SrCrTi(PO4)3 (R3c) / r2SCAN+U shifted to the HSE06 gap / n(0) 1.76 / high-frequency dielectric constant ε_∞ 3.09 / 589 nm refractive index 1.79 / Δn(λ → ∞) 0.037 / birefringence at a wavelength of 589 nm 0.039 / reciprocal dispersive power 29
BaMg2OsH8 (P42/mmc) / r2SCAN shifted to the HSE06 gap / n(0) 2.04 / high-frequency dielectric constant ε_∞ 4.16 / 589 nm refractive index 2.09 / Δn(λ → ∞) 0.047 / birefringence at a wavelength of 589 nm 0.058 / reciprocal dispersive power 26
La3SbS6 (Cmc21) / r2SCAN+rVV10 shifted to the HSE06 gap / n(0) 2.65 / high-frequency dielectric constant ε_∞ 7.04 / 589 nm refractive index 3.07 / Δn(λ → ∞) 0.221 / birefringence at a wavelength of 589 nm 0.428 / direct absorption edge (α = 1 μm⁻¹) 2.23 eV
W3MoTe4Se4 (P3m1) / r2SCAN shifted to the HSE06 gap + SOC / n(0) 3.73 / high-frequency dielectric constant ε_∞ 13.9 / 589 nm refractive index 4.23 / Δn(λ → ∞) 0.784 / birefringence at a wavelength of 589 nm 0.948 / direct absorption edge (α = 1 μm⁻¹) 1.30 eV
C2H7MnO8P (P21/c) / r2SCAN+U+rVV10 shifted to the HSE06 gap / n(0) 1.63 / high-frequency dielectric constant ε_∞ 2.66 / 589 nm refractive index 1.65 / Δn(λ → ∞) 0.131 / birefringence at a wavelength of 589 nm 0.136 / reciprocal dispersive power 62
Ca5P3H (P63/mcm) / r2SCAN shifted to the HSE06 gap / n(0) 2.78 / high-frequency dielectric constant ε_∞ 7.74 / 589 nm refractive index 3.25 / Δn(λ → ∞) 0.055 / birefringence at a wavelength of 589 nm 0.005 / direct absorption edge (α = 1 μm⁻¹) 1.71 eV
Na4Pa3UN8 (R-3m) / r2SCAN shifted to the HSE06 gap / n(0) 2.32 / high-frequency dielectric constant ε_∞ 5.39 / 589 nm refractive index 2.41 / Δn(λ → ∞) 0.375 / birefringence at a wavelength of 589 nm 0.413 / reciprocal dispersive power 20
DyCoH6 (R-3m) / r2SCAN shifted to the HSE06 gap / n(0) 2.49 / high-frequency dielectric constant ε_∞ 6.20 / 589 nm refractive index 2.62 / Δn(λ → ∞) 0.083 / birefringence at a wavelength of 589 nm 0.102 / direct absorption edge (α = 1 μm⁻¹) 3.49 eV
TlTmSe2 (R-3m) / r2SCAN+rVV10 shifted to the HSE06 gap / n(0) 2.75 / high-frequency dielectric constant ε_∞ 7.59 / 589 nm refractive index 3.01 / Δn(λ → ∞) 0.123 / birefringence at a wavelength of 589 nm 0.162 / direct absorption edge (α = 1 μm⁻¹) 2.93 eV
CaUSi2O7 (C2) / r2SCAN+U shifted to the HSE06 gap / n(0) 1.74 / high-frequency dielectric constant ε_∞ 3.03 / 589 nm refractive index 1.76 / Δn(λ → ∞) 0.042 / birefringence at a wavelength of 589 nm 0.045 / reciprocal dispersive power 48
H2BOF3 (P21/c) / r2SCAN+rVV10 shifted to the HSE06 gap / n(0) 1.37 / high-frequency dielectric constant ε_∞ 1.87 / 589 nm refractive index 1.37 / Δn(λ → ∞) 0.028 / birefringence at a wavelength of 589 nm 0.028 / reciprocal dispersive power 150
LaCuSnS3 (P21/m) / r2SCAN shifted to the HSE06 gap / n(0) 2.91 / high-frequency dielectric constant ε_∞ 8.47 / 589 nm refractive index 3.37 / Δn(λ → ∞) 0.233 / birefringence at a wavelength of 589 nm 0.548 / direct absorption edge (α = 1 μm⁻¹) 1.99 eV
silicon disulfide (Pna21) / r2SCAN shifted to the HSE06 gap / n(0) 2.26 / high-frequency dielectric constant ε_∞ 5.13 / 589 nm refractive index 2.35 / Δn(λ → ∞) 0.026 / birefringence at a wavelength of 589 nm 0.021 / reciprocal dispersive power 21
K2LaPuSe4 (P2/m) / r2SCAN+rVV10 shifted to the HSE06 gap / n(0) 2.22 / high-frequency dielectric constant ε_∞ 4.91 / 589 nm refractive index 2.37 / Δn(λ → ∞) 0.190 / birefringence at a wavelength of 589 nm 0.321 / direct absorption edge (α = 1 μm⁻¹) 2.41 eV
chromium(III) arsenate (Imma) / r2SCAN+U shifted to the HSE06 gap / n(0) 1.84 / high-frequency dielectric constant ε_∞ 3.39 / 589 nm refractive index 1.87 / Δn(λ → ∞) 0.093 / birefringence at a wavelength of 589 nm 0.097 / reciprocal dispersive power 37
Sr2HgSbP (Cmc21) / r2SCAN+rVV10 shifted to the HSE06 gap / n(0) 3.44 / high-frequency dielectric constant ε_∞ 11.8 / 589 nm refractive index 3.90 / Δn(λ → ∞) 0.401 / birefringence at a wavelength of 589 nm 0.578 / direct absorption edge (α = 1 μm⁻¹) 0.67 eV